Computed values

| Compound | Case | Method | Remark | E_ads before reaction (negative = bound) [eV] |
|---|---|---|---|---|
| SiO2(101) surface (α-cristobalite) bearing 4.9 OH/nm² as single silanols | reaction O-GeCl3* + Sb(SiMe3)3 → O-GeCl2(Sb(SiMe3)2)* + SiMe3Cl (ligand swap with a co-reactant; following O-H* + GeCl4 → O-GeCl3* + HCl; the grafted Ge is bonded to one O of the surface), cell cross-section 1.63 nm² parallel to the surface | rev-vdW-DF2//r2SCAN+rVV10 | not checked against measurements; that state lies past the path's highest saddle | -0.93 |